Computed values

SiGeO4 (Cm) by vdW-DF3-opt1 (remark: doubtful: it includes the strain energy of another functional's geometry) -> alloy formation enthalpy from the I-4 parent compounds SiO2 and GeO2 11.02 meV/atom